According to AM05, substitutional Ag on the Ru site (14-fold site) in NbRu2RhAl2 intermetallic (#99) (on 1 of 8 sublattice sites) (remark: doubtful: it includes the strain energy of another functional's geometry) has a substitution energy of 1.39 eV.
According to DFT-PBEsol, a neutral Rh vacancy (next to 12 Rh) in Rh7Ga (Fm-3m) (32-atom cell) has a density of states within about 0.4 eV of the Fermi level of 1.069 states/eV per atom.